DFT results

r²SCAN run on Sr3Pt4Ga4 (I-43m) finished: principal component of the electric field gradient at the platinum site = -2.34 ×10²¹ V/m², EFG asymmetry (Pt) = 0.00
r²SCAN run on RhIr2Si2 (P-3m1) finished: principal component of the electric field gradient at the iridium site = 2.80 ×10²¹ V/m², EFG asymmetry (Ir) = 0.00, modulus of the iridium nuclear quadrupole coupling e²Qq/h = 55.2 MHz, frequency of the uppermost Ir NQR line = 27.6 MHz
r²SCAN run on GeSi (P-6m2) (remark: signs depend on the cell's orientation) finished: ionic contribution to the clamped EO tensor element r22 = -0.01 pm/V
r²SCAN run on NiPtSi2 (P21/m), neutral Pt vacancy, Pt-rich (remark: ends as Ni on Pt's site, 4.3 Å from a vacancy of Ni) finished: variation of the total magnetic moment = 0.0 μ_B